Calculations on Pt3BaSi (#99) with DFT (r2SCAN) yield a cell volume per atom of 19.7 Å³/atom.
With DFT (r2SCAN), we obtain for YSbO4 (P21/c) a computed energy gap of 2.73 eV.
Calculations on germanium diselenide (#43) (gap: HSE06, wavelength: 589, thickness: 500) with an independent-particle absorption spectrum (r²SCAN, shifted to HSE06's gap) yield a computed absorption onset relative to the band gap of 0.05 eV, a RI at 589 nm of 2.80 and a birefringence (λ = 589 nm) of 0.096. In the lab, GeSe2 (phase not stated) shows a refractive index of 3.32 (at 589 nm, greatest principal value).
Calculations on DyAlO3 (Pnma) with r²SCAN+rVV10 (remark: without LO-TO splitting) yield a top zone-centre optical mode of 750 cm^-1.